DFT-r2SCAN gives an In atom (bonded to 6 O; 2.53 Å from the defect) at interstitial H (charge -1; as a hydroxyl; nearest metals Zn at 2.4 Å, In at 2.5 Å, Zn at 2.5 Å, Zn at 2.9 Å and Ga at 3.1 Å) in reduced-density amorphous InGaZnO<sub>4</sub> (ρ = 4.75 g cm⁻³) (remark: not checked against measurements; a learned potential made the glass; metals trap two of the electrons, and in HSE06 such forms are almost never as stable as charge +1; without the cell's charged background, about 0.2 eV higher per unit of positive charge; with the core hole its sign may differ) an In 1s binding energy shift in the initial-state approximation, relative to the In mean in the pristine film of -0.40 eV and an initial-state In 1s core-level binding energy shift relative to the same atom in the defect-free structure of 0.19 eV.

r²SCAN+rVV10//rev-vdW-DF2 gives the reaction Ti(NH2)(Cp)* → Ti(Cp)* + NH2* on N/Ti-terminated TiN(100) (remark: this method puts whole depositions too far uphill) a surface reaction energy ΔE, each adsorbate in its own cell of 1.60 eV.